Simulation summary

Q: What does ωB97M-V/C-PCM//B3LYP-D4 give for the aqueous cleavage of the Si-B bond of Si(OH)3-BH3⁻ (a cluster model of boron-doped silicon) by HF2⁻ (3 additional explicit water molecules, 1 M etchant, direct pathway without adduct formation) (remark: this method missed its lab check; continuum solvation is poor at so high a charge)?
A: The Gibbs energy of activation at 25 °C taken as the largest increase from the reactants or any preceding minimum is 113.4 kJ mol⁻¹ and the log10 of the reaction rate per bond in 1/s from the Eyring equation at 25 °C with 1 M etchant is -7.1.

Task: estimate the r2SCAN-D4/SMD//B3LYP-D4 result for Si nitride Si-N bond cleavage by OH⁻ (Si(NH2)2F-NHSiH3 cluster, aqueous phase) (associative pathway, 4 additional explicit waters, etchant concentration 1 mol/L) (remark: this method missed its lab check; ωB97M-V's Si-N barriers are far below those from measured etch rates).
Answer: Gibbs energy of activation at 25 °C taken as the largest increase from the reactants or any preceding minimum 47.4 kJ mol⁻¹ and log10 of the reaction rate per bond in 1/s from the Eyring equation at 25 °C with 1 M etchant 4.5

Task: estimate the ωB97M-V/C-PCM//B3LYP-D4 result for the aqueous cleavage of the Si-O bond of Si(OH)3-OSO2OH (a cluster model of SiO2 in sulfuric acid) by H3PO4 (associative pathway, 3 additional explicit waters, etchant concentration 1 mol/L) (remark: this method missed its lab check).
Answer: Gibbs energy of activation at 25 °C taken as the largest increase from the reactants or any preceding minimum 36.9 kJ mol⁻¹ and log10 of the reaction rate per bond in 1/s from the Eyring equation at 25 °C with 1 M etchant 6.3

Task: estimate the ωB97M-V/SMD//B3LYP-D4 result for the aqueous cleavage of the Si-N bond of Si(NH2)2(OH)-NHSiH3 (a cluster model of silicon nitride) by acetic acid (associative pathway, 3 additional explicit waters, etchant concentration 1 mol/L) (remark: this method missed its lab check; probably overstates the barrier, as another protonated group would leave first; ωB97M-V's Si-N barriers are far below those from measured etch rates).
Answer: Gibbs energy of activation at 25 °C taken as the largest increase from the reactants or any preceding minimum 57.6 kJ mol⁻¹ and log10 of the reaction rate per bond in 1/s from the Eyring equation at 25 °C with 1 M etchant 2.7

Q: What does PBE0-D3(BJ)/SMD//B3LYP-D4 give for the aqueous cleavage of the Si-C bond of Si(OH)3-CH2SiH3 (a cluster model of SiC or SiCO) by OH⁻ (6 further explicit waters, etchant at 1 mol/L, associative path) (remark: this method missed its lab check; B3LYP-D4 and ωB97M-V disagree, so the saddle may be misplaced)?
A: The Gibbs energy of activation at 25 °C taken as the largest increase from the reactants or any preceding minimum is 116.5 kJ mol⁻¹ and the log10 of the reaction rate per bond in 1/s from the Eyring equation at 25 °C with 1 M etchant is -7.6.

Task: estimate the ωB97M-V/C-PCM//B3LYP-D4 result for the cleavage of the Ge–Si bond by aqueous F⁻ in the GeH3-SiH3 cluster model of SiGe (3 additional explicit water molecules, 1 M etchant, direct pathway without an adduct, not the lowest path found) (remark: this method missed its lab check; ωB97M-V's barriers for Ge and SiGe are far above those from measured etch rates).
Answer: Gibbs energy of activation at 25 °C taken as the largest increase from the reactants or any preceding minimum 179.2 kJ mol⁻¹

Q: What does ωB97M-V/C-PCM//B3LYP-D4 give for the reaction of H3PO4 with Si(OH)3–OSiH3 (model compound for SiO2) that cleaves the Si–O linkage in aqueous solution (associative pathway, 3 additional explicit waters, etchant concentration 1 mol/L) (remark: this method missed its lab check)?
A: The Gibbs energy of activation at 25 °C taken as the largest increase from the reactants or any preceding minimum is 70.9 kJ mol⁻¹ and the log10 of the reaction rate per bond in 1/s from the Eyring equation at 25 °C with 1 M etchant is 0.4.

Q: What does ωB97M-V/SMD//B3LYP-D4 give for the aqueous cleavage of the Ge-Ge bond of GeH2(GeH3)-GeH3 (a cluster model of germanium) by HF with acetic acid (1 M pre-complexed etchant, +3 explicit H2O, direct reaction, no adduct formed) (remark: this method missed its lab check; ωB97M-V's barriers for Ge and SiGe are far above those from measured etch rates)?
A: The Gibbs energy of activation at 25 °C taken as the largest increase from the reactants or any preceding minimum is 156.1 kJ mol⁻¹ and the log10 of the Eyring rate constant per bond (s⁻¹) at 25 °C and 1 M preassociated etchant is -14.5.

Task: estimate the PBE0-D3(BJ)/SMD//B3LYP-D4 result for the Si–O bond-breaking reaction in aqueous OH⁻ etching of strained SiO2, modeled at Si(OH)2-O in the ring cluster Si(OH)2O(SiH2O) (associative pathway, 3 additional explicit waters, etchant concentration 1 mol/L) (remark: this method missed its lab check).
Answer: Gibbs energy of activation at 25 °C taken as the largest increase from the reactants or any preceding minimum 43.8 kJ mol⁻¹ and log10 of the reaction rate per bond in 1/s from the Eyring equation at 25 °C with 1 M etchant 5.1

Task: estimate the r2SCAN-D4/SMD//B3LYP-D4 result for the aqueous reaction Hf(OH)3-NH2 + F⁻ (Hf–N cleavage, cluster model of an oxidized Hf nitride surface) (3 extra explicit H2O, [etchant] = 1 M, incoming ligand coordinates to the metal first) (remark: this method missed its lab check; the metal has fewer neighbors than in many solids, so may react far more easily than its film; the metal may hold too few waters; ωB97M-V's barriers on metals are below measured ones).
Answer: Gibbs energy of activation at 25 °C taken as the largest increase from the reactants or any preceding minimum 40.7 kJ mol⁻¹ and log10 of the reaction rate per bond in 1/s from the Eyring equation at 25 °C with 1 M etchant 5.7

Task: estimate the ωB97M-V/SMD//B3LYP-D4 result for the aqueous cleavage of the Sn-O bond of Sn(OH)3-OSn(OH)3 (a cluster model of SnO2) by HF (1 further explicit water, etchant at 1 mol/L, a path on which the metal first binds the new group) (remark: this method missed its lab check; the metal has fewer neighbors than in many solids, so may react far more easily than its film; the metal may hold too few waters; ωB97M-V's barriers on metals are below measured ones; forms with a further bridge, which can be much lower, were left out).
Answer: Gibbs energy of activation at 25 °C taken as the largest increase from the reactants or any preceding minimum 54.2 kJ mol⁻¹ and log10 of the reaction rate per bond in 1/s from the Eyring equation at 25 °C with 1 M etchant 3.3

Task: estimate the ωB97M-V/C-PCM//B3LYP-D4 result for the aqueous cleavage of the Si-N bond of Si(OSi(OH)3)(OH)2-NHSiH3 (a cluster model of nitride with silica on it) by water (helped by H3PO4) (associative pathway, 3 additional explicit waters, etchant concentration 1 mol/L) (remark: this method missed its lab check; ωB97M-V's Si-N barriers are far below those from measured etch rates).
Answer: Gibbs energy of activation at 25 °C taken as the largest increase from the reactants or any preceding minimum 37.7 kJ mol⁻¹ and log10 of the reaction rate per bond in 1/s from the Eyring equation at 25 °C with 1 M etchant 6.2

Task: estimate the LC-ωPBE-D3(BJ)/SMD//B3LYP-D4 result for the aqueous cleavage of the Si-O bond of Si(OH)2-O in the ring Si(OH)2O(SiH2O)3 (a cluster model of SiO2) by F⁻ (associative pathway, 3 additional explicit waters, etchant concentration 1 mol/L) (remark: this method missed its lab check).
Answer: Gibbs energy of activation at 25 °C taken as the largest increase from the reactants or any preceding minimum 68.9 kJ mol⁻¹ and log10 of the reaction rate per bond in 1/s from the Eyring equation at 25 °C with 1 M etchant 0.7

Q: What does r2SCAN-D4/SMD//B3LYP-D4 give for the reaction of Si(NHSiH3)2(OH)-NHSiH3 (Si3N4 cluster model) with two HF in water to break the Si–N bond (explicit solvation by 3 extra waters, 1 molar etchant in preassociated form, associative channel) (remark: this method missed its lab check; ωB97M-V's Si-N barriers are far below those from measured etch rates)?
A: The Gibbs energy of activation at 25 °C taken as the largest increase from the reactants or any preceding minimum is 40.6 kJ mol⁻¹ and the log10 of the Eyring rate constant per bond (s⁻¹) at 25 °C and 1 M preassociated etchant is 5.7.

Task: estimate the r2SCAN-D4/SMD//B3LYP-D4 result for the aqueous cleavage of the Ga-P bond of Ga(OH)2(H2O)-PH2 (a cluster model of GaP) by OH⁻ (3 further explicit waters, etchant at 1 mol/L, an alternative to the lowest path found, hydrolysis) (remark: this method missed its lab check; the metal has fewer neighbors than in many solids, so may react far more easily than its film; the metal may hold too few waters; ωB97M-V's barriers on metals are below measured ones).
Answer: Gibbs energy of activation at 25 °C taken as the largest increase from the reactants or any preceding minimum 98.1 kJ mol⁻¹

Task: estimate the r2SCAN-D4/SMD//B3LYP-D4 result for the aqueous oxidation of the Si-H bond of SiH2F-H by H2O2 (3 further explicit waters, etchant at 1 mol/L, an alternative to the lowest path found, multistep oxidation) (remark: this method missed its lab check; rough, as a constrained structure stands in for a saddle).
Answer: Gibbs energy of activation at 25 °C taken as the largest increase from the reactants or any preceding minimum 60.4 kJ mol⁻¹

Q: What does DLPNO-CCSD(T)/CBS//B3LYP-D4 plus ωB97M-V/SMD solvation give for the aqueous cleavage of the Si-H bond of Si(SiH3)(PH2)(OH)-H (a cluster model of silicon with phosphorus) by water (3 additional explicit water molecules, pure water, associative mechanism) (remark: this method missed its lab check)?
A: The Gibbs energy of activation at 25 °C taken as the largest increase from the reactants or any preceding minimum is 110.7 kJ mol⁻¹ and the decadic logarithm of the Eyring–Polanyi rate per bond in s⁻¹ at 25 °C in neat water is -6.6.

Task: estimate the LC-ωPBE-D3(BJ)/SMD//B3LYP-D4 result for Ge–H bond cleavage in Ge(OH)3-H by F⁻ in aqueous solution (associative pathway, 3 additional explicit waters, etchant concentration 1 mol/L) (remark: this method missed its lab check; ωB97M-V's barriers for Ge and SiGe are far above those from measured etch rates).
Answer: Gibbs energy of activation at 25 °C taken as the largest increase from the reactants or any preceding minimum 156.6 kJ mol⁻¹ and log10 of the reaction rate per bond in 1/s from the Eyring equation at 25 °C with 1 M etchant -14.6

Q: What does LC-ωPBE-D3(BJ)/SMD//B3LYP-D4 give for the aqueous cleavage of the Hf-N bond of Hf(NH2)3-NHHf(NH2)3 (a cluster model of a nitrogen-rich nitride of Hf) by H3PO4 (alternative path (not the lowest found) with the incoming ligand adding to the metal first, 3 extra explicit waters, 1 M etchant) (remark: this method missed its lab check; the metal has fewer neighbors than in many solids, so may react far more easily than its film; the metal may hold too few waters; ωB97M-V's barriers on metals are below measured ones; forms with a further bridge, which can be much lower, were left out)?
A: The Gibbs energy of activation at 25 °C taken as the largest increase from the reactants or any preceding minimum is 92.2 kJ mol⁻¹.

Task: estimate the ωB97M-V/SMD//B3LYP-D4 result for the oxidation of the Si–H bond in the silicon cluster model Si(SiH3)2F–H by peracetic acid in water (microsolvated by 3 additional H2O, c(etchant) = 1 mol/L, oxidation in multiple steps) (remark: this method missed its lab check).
Answer: Gibbs energy of activation at 25 °C taken as the largest increase from the reactants or any preceding minimum 87.1 kJ mol⁻¹, log10 of the reaction rate per bond in 1/s from the Eyring equation at 25 °C with 1 M etchant -2.5 and log10 of the bimolecular Eyring rate constant per bond (L mol⁻¹ s⁻¹, 25 °C, dilute limit) -2.5

Q: What does ωB97M-V/C-PCM//B3LYP-D4 give for the aqueous cleavage of the Si-N bond of Si(OSiH3)(NH2)2-NHSiH3 (a cluster model of silicon oxynitride) by F⁻ (3 further explicit waters, etchant at 1 mol/L, associative path) (remark: this method missed its lab check; ωB97M-V's Si-N barriers are far below those from measured etch rates)?
A: The Gibbs energy of activation at 25 °C taken as the largest increase from the reactants or any preceding minimum is 78.7 kJ mol⁻¹ and the log10 of the reaction rate per bond in 1/s from the Eyring equation at 25 °C with 1 M etchant is -1.0.

Q: What does ωB97M-V/C-PCM//B3LYP-D4 give for the aqueous cleavage of the Si-N bond of Si(NHSiH3)2(OH)-NHSiH3 (a cluster model of silicon nitride) by HF with H3O⁺ (3 further explicit waters, etchant at 1 mol/L, its parts already together, an alternative to the lowest path found, associative path) (remark: this method missed its lab check; ωB97M-V's Si-N barriers are far below those from measured etch rates)?
A: The Gibbs energy of activation at 25 °C taken as the largest increase from the reactants or any preceding minimum is 25.0 kJ mol⁻¹.

Q: What does DLPNO-CCSD(T)/CBS//B3LYP-D4 plus ωB97M-V/SMD solvation give for the aqueous cleavage of the Si-N bond of SiH3-NHSiH3 (a cluster model of hydrogen-rich nitride or polysilazane) by HF with H3O⁺ (3 further explicit waters, etchant at 1 mol/L, its parts already together, an alternative to the lowest path found, associative path) (remark: this method missed its lab check; rough, as a constrained structure stands in for a saddle; ωB97M-V's Si-N barriers are far below those from measured etch rates)?
A: The Gibbs energy of activation at 25 °C taken as the largest increase from the reactants or any preceding minimum is 22.9 kJ mol⁻¹.

Q: What does LC-ωPBE-D3(BJ)/SMD//B3LYP-D4 give for the aqueous etch step in which H2O, aided by the F⁻ ion, breaks the Si-O bond of the SiO2 model cluster Si(OSiH3)2(OH)-OSiH3 (3 extra explicit H2O, [etchant] = 1 M, associative alternative to the lowest pathway found) (remark: this method missed its lab check)?
A: The Gibbs energy of activation at 25 °C taken as the largest increase from the reactants or any preceding minimum is 80.6 kJ mol⁻¹.